First-principles data

1. Al₄Ca (space group I4/mmm), calcium-on-aluminum antisite (Ca_Al), Wyckoff multiplicity 4, site symmetry 4mm: PBEsol + dilute-defect thermodynamics (remark: not checked against measurements) effective (Arrhenius) formation energy at 300 °C (stoichiometric crystal) 3.56 eV, effective (Arrhenius) formation energy at 300 °C (0.2 at.% excess Al) 4.07 eV, effective (Arrhenius) formation energy at 300 °C (0.2 at.% excess Ca) 1.01 eV
2. Ru2Al3 (space group I4/mmm), Ru on Al's site, site of multiplicity 2 and symmetry 4/mmm: RPBE + dilute-defect thermodynamics (remark: not checked against measurements; uses lower magnetic states in which it wasn't relaxed) effective (Arrhenius) formation energy at 300 °C (stoichiometric crystal) 1.78 eV, effective (Arrhenius) formation energy at 300 °C (0.2 at.% excess Al) 3.54 eV, effective (Arrhenius) formation energy at 300 °C (0.2 at.% excess Ru) -0.01 eV
3. Al8Mo3 (space group C2/m), Al on Mo's site, site of multiplicity 4 and symmetry m, cell with β = 101°: PBEsol + dilute-defect thermodynamics (remark: not checked against measurements) effective (Arrhenius) formation energy at 300 °C (stoichiometric crystal) 1.83 eV, effective (Arrhenius) formation energy at 300 °C (0.2 at.% excess Al) 0.00 eV, effective (Arrhenius) formation energy at 300 °C (0.2 at.% excess Mo) 3.54 eV
4. Al2La (space group Fd-3m), La on Al's site: RPBE + dilute-defect thermodynamics (remark: not checked against measurements) effective (Arrhenius) formation energy at 300 °C (stoichiometric crystal) 1.75 eV, effective (Arrhenius) formation energy at 300 °C (0.2 at.% excess Al) 3.31 eV, effective (Arrhenius) formation energy at 300 °C (0.2 at.% excess La) 0.00 eV
5. titanium disilicide (TiSi₂) (space group Cmcm), silicon self-interstitial (Siᵢ), in an interstitial hole (non-split), lowest formation energy among the sites found: PBEsol + dilute-defect thermodynamics (remark: not checked against measurements) effective (Arrhenius) formation energy at 300 °C (stoichiometric crystal) 4.37 eV, effective (Arrhenius) formation energy at 300 °C (0.2 at.% excess Si) 3.84 eV, effective (Arrhenius) formation energy at 300 °C (0.2 at.% excess Ti) 5.12 eV
6. Al₃Y (space group P6₃/mmc), yttrium self-interstitial (Yᵢ), near-⟨1-10⟩ Y-Al split interstitial on the Al site: RPBE + dilute-defect thermodynamics (remark: not checked against measurements) effective (Arrhenius) formation energy at 300 °C (stoichiometric crystal) 4.66 eV, effective (Arrhenius) formation energy at 300 °C (0.2 at.% excess Al) 5.74 eV, effective (Arrhenius) formation energy at 300 °C (0.2 at.% excess Y) 2.71 eV
7. lanthanum disilicide (LaSi₂) (space group I4₁/amd), silicon self-interstitial (Siᵢ), in an interstitial hole (non-split), lowest formation energy among the sites found: PBEsol + dilute-defect thermodynamics (remark: not checked against measurements) effective (Arrhenius) formation energy at 300 °C (stoichiometric crystal) 2.29 eV, effective (Arrhenius) formation energy at 300 °C (0.2 at.% excess La) 3.32 eV, effective (Arrhenius) formation energy at 300 °C (0.2 at.% excess Si) 1.91 eV
8. Hf2Si (space group I4/mcm), Si on Hf's site: PBEsol + dilute-defect thermodynamics (remark: not checked against measurements) effective (Arrhenius) formation energy at 300 °C (stoichiometric crystal) 2.58 eV, effective (Arrhenius) formation energy at 300 °C (0.2 at.% excess Hf) 6.03 eV, effective (Arrhenius) formation energy at 300 °C (0.2 at.% excess Si) 0.00 eV
9. AuAl (space group P2₁/m), aluminum self-interstitial (Alᵢ), Al-Al dumbbell on Al's site, oriented about ⟨010⟩, cell with β = 92°: RPBE + dilute-defect thermodynamics (remark: not checked against measurements) effective (Arrhenius) formation energy at 300 °C (stoichiometric crystal) 1.78 eV, effective (Arrhenius) formation energy at 300 °C (0.2 at.% excess Al) 1.43 eV, effective (Arrhenius) formation energy at 300 °C (0.2 at.% excess Au) 2.34 eV
10. Ru₂Si (space group Pnma), ruthenium-on-silicon antisite (Ru_Si): RPBE + dilute-defect thermodynamics (remark: not checked against measurements) effective (Arrhenius) formation energy at 300 °C (stoichiometric crystal) 1.00 eV, effective (Arrhenius) formation energy at 300 °C (0.2 at.% excess Ru) 0.00 eV, effective (Arrhenius) formation energy at 300 °C (0.2 at.% excess Si) 2.01 eV
11. RhSi (space group Pnma), Rh on Si's site: PBEsol + dilute-defect thermodynamics (remark: not checked against measurements) effective (Arrhenius) formation energy at 300 °C (stoichiometric crystal) 3.03 eV, effective (Arrhenius) formation energy at 300 °C (0.2 at.% excess Rh) 0.00 eV, effective (Arrhenius) formation energy at 300 °C (0.2 at.% excess Si) 6.03 eV
12. hafnium disilicide (HfSi₂) (space group Cmcm), Hf on Si's site paired with interstitial Si, lowest-energy configuration found: r²SCAN + dilute-defect thermodynamics (remark: not checked against measurements) effective (Arrhenius) formation energy at 300 °C (stoichiometric crystal) 6.36 eV, effective (Arrhenius) formation energy at 300 °C (0.2 at.% excess Hf) 5.10 eV, effective (Arrhenius) formation energy at 300 °C (0.2 at.% excess Si) 6.99 eV
13. Zr4Al3 (space group P6/mmm), Zr vacancy, site of multiplicity 2 and symmetry 6mm: RPBE + dilute-defect thermodynamics (remark: the same calculation in r2SCAN missed its lab check on diffusion in compounds) effective (Arrhenius) formation energy at 300 °C (stoichiometric crystal) 2.04 eV, effective (Arrhenius) formation energy at 300 °C (0.2 at.% excess Al) 1.43 eV, effective (Arrhenius) formation energy at 300 °C (0.2 at.% excess Zr) 2.65 eV
14. Mo3Si (space group Pm-3n), Mo vacancy: RPBE + dilute-defect thermodynamics (remark: the same calculation in r2SCAN missed its lab check on diffusion in compounds) effective (Arrhenius) formation energy at 300 °C (stoichiometric crystal) 1.84 eV, effective (Arrhenius) formation energy at 300 °C (0.2 at.% excess Mo) 2.27 eV, effective (Arrhenius) formation energy at 300 °C (0.2 at.% excess Si) 1.41 eV